First-principles data

Compound	Case	Theory	Remark	Result
isolated Xe⁰–Hf⁰ atom pair	lowest electronic state found, spin-unrestricted	scalar-relativistic r2SCAN	-	2M_S at R = 2.8 Å 2; 2M_S at R = 3 Å 2; 2M_S at R = 3.25 Å 2; 2M_S at R = 3.5 Å 2
isolated Sb⁰–Hg⁰ atom pair	lowest electronic state found, spin-unrestricted	scalar-relativistic Hartree-Fock	unlike r2SCAN's	2M_S at R = 2.2 Å 3
isolated Rb⁰–Ba⁰ atom pair	lowest electronic state found, spin-unrestricted	scalar-relativistic PBE0	unlike r2SCAN's	2M_S at R = 0.6 Å 3
an isolated pair of neutral V and Hg atoms	lowest electronic state found, spin-unrestricted	scalar-relativistic r2SCAN	-	2M_S at R = 0.3 Å 1; 2M_S at R = 0.35 Å 1; 2M_S at R = 0.4 Å 3; 2M_S at R = 0.45 Å 3; 2M_S at R = 0.5 Å 3; 2M_S at R = 0.6 Å 3
isolated Ne⁰–Ru⁰ atom pair	lowest electronic state found, spin-unrestricted	scalar-relativistic r2SCAN	-	2M_S at R = 0.2 Å 2; 2M_S at R = 0.25 Å 2; 2M_S at R = 0.3 Å 2; 2M_S at R = 0.35 Å 2; 2M_S at R = 0.4 Å 2; 2M_S at R = 0.45 Å 2
isolated Br⁰–Bi⁰ atom pair	lowest electronic state found, spin-unrestricted	scalar-relativistic LDA	unlike r2SCAN's	2M_S at R = 0.4 Å 2
an isolated pair of neutral Ti and Fe atoms	lowest electronic state found, spin-unrestricted	scalar-relativistic r2SCAN	-	2M_S at R = 1.1 Å 0.00; 2M_S at R = 1.2 Å 0.00; 2M_S at R = 1.3 Å 0.00; 2M_S at R = 1.4 Å 0.00; 2M_S at R = 1.5 Å 0.00
isolated Be⁰–C⁰ atom pair	lowest electronic state found, spin-unrestricted	scalar-relativistic ωB97M-V	unlike r2SCAN's	2M_S at R = 1.4 Å 2
isolated Mg⁰–Hf⁰ atom pair	lowest electronic state found, spin-unrestricted	scalar-relativistic r2SCAN	-	2M_S at R = 1.2 Å 4; 2M_S at R = 1.4 Å 4; 2M_S at R = 1.5 Å 0.00; 2M_S at R = 1.6 Å 0.00; 2M_S at R = 1.8 Å 4; 2M_S at R = 2 Å 4
isolated Ge⁰–Xe⁰ atom pair	lowest electronic state found, spin-unrestricted	scalar-relativistic r2SCAN	-	2M_S at R = 0.9 Å 2; 2M_S at R = 1 Å 2; 2M_S at R = 1.1 Å 2; 2M_S at R = 1.2 Å 2; 2M_S at R = 1.3 Å 2; 2M_S at R = 1.4 Å 2
isolated Sr⁰–Hg⁰ atom pair	lowest electronic state found, spin-unrestricted	scalar-relativistic r2SCAN	-	2M_S at R = 1.4 Å 2; 2M_S at R = 1.5 Å 2; 2M_S at R = 1.6 Å 2; 2M_S at R = 1.8 Å 2; 2M_S at R = 2 Å 2; 2M_S at R = 2.2 Å 2
an isolated pair of neutral Ru and Au atoms	lowest electronic state found, spin-unrestricted	scalar-relativistic r2SCAN	-	2M_S at R = 0.4 Å 5; 2M_S at R = 0.5 Å 1; 2M_S at R = 0.6 Å 1; 2M_S at R = 0.7 Å 3; 2M_S at R = 0.8 Å 3; 2M_S at R = 0.9 Å 3
isolated Zr⁰–Lu⁰ atom pair	lowest electronic state found, spin-unrestricted	scalar-relativistic r2SCAN	-	2M_S at R = 2.4 Å 5
an isolated pair of neutral Mo and Te atoms	lowest electronic state found, spin-unrestricted	scalar-relativistic r2SCAN	-	2M_S at R = 1.8 Å 4; 2M_S at R = 2 Å 4; 2M_S at R = 2.2 Å 4
isolated Ar⁰–Se⁰ atom pair	lowest electronic state found, spin-unrestricted	scalar-relativistic LDA	unlike r2SCAN's	2M_S at R = 2.4 Å 0.00
isolated P⁰–Re⁰ atom pair	lowest electronic state found, spin-unrestricted	scalar-relativistic ωB97M-V	unlike r2SCAN's	2M_S at R = 1.4 Å 2; 2M_S at R = 1.5 Å 2; 2M_S at R = 1.6 Å 2; 2M_S at R = 1.8 Å 2
isolated Zr⁰–Xe⁰ atom pair	lowest electronic state found, spin-unrestricted	scalar-relativistic Hartree-Fock	unlike r2SCAN's	2M_S at R = 0.6 Å 2; 2M_S at R = 1.2 Å 4; 2M_S at R = 1.3 Å 6; 2M_S at R = 1.4 Å 6; 2M_S at R = 1.5 Å 4; 2M_S at R = 1.6 Å 4
an isolated pair of neutral Na and V atoms	lowest electronic state found, spin-unrestricted	scalar-relativistic r2SCAN	-	2M_S at R = 1 Å 4; 2M_S at R = 1.1 Å 4; 2M_S at R = 1.2 Å 4; 2M_S at R = 1.3 Å 4; 2M_S at R = 1.4 Å 4; 2M_S at R = 1.5 Å 4
isolated H⁰–W⁰ atom pair	lowest electronic state found, spin-unrestricted	scalar-relativistic MP2	unlike r2SCAN's	2M_S at R = 0.6 Å 3; 2M_S at R = 0.7 Å 3; 2M_S at R = 0.8 Å 3
isolated Sc⁰–Ti⁰ atom pair	lowest electronic state found, spin-unrestricted	scalar-relativistic ωB97M-V	unlike r2SCAN's	2M_S at R = 1.2 Å 1; 2M_S at R = 2 Å 1
isolated La⁰–Pt⁰ atom pair	lowest electronic state found, spin-unrestricted	scalar-relativistic r2SCAN	-	2M_S at R = 1.6 Å 1; 2M_S at R = 1.8 Å 1; 2M_S at R = 2 Å 1; 2M_S at R = 2.2 Å 1
isolated Ru⁰–Rh⁰ atom pair	lowest electronic state found, spin-unrestricted	scalar-relativistic CCSD(T)	unlike r2SCAN's	2M_S at R = 0.6 Å 3; 2M_S at R = 0.8 Å 5
an isolated pair of neutral Zn and Br atoms	lowest electronic state found, spin-unrestricted	scalar-relativistic r2SCAN	-	2M_S at R = 1.2 Å 1; 2M_S at R = 1.3 Å 1; 2M_S at R = 1.4 Å 1; 2M_S at R = 1.5 Å 1; 2M_S at R = 1.6 Å 1; 2M_S at R = 1.8 Å 1
an isolated pair of neutral Br and Ba atoms	lowest electronic state found, spin-unrestricted	scalar-relativistic r2SCAN	spin-contaminated, so the true ground state's may differ	2M_S at R = 0.7 Å 1; 2M_S at R = 1.1 Å 1; 2M_S at R = 1.5 Å 1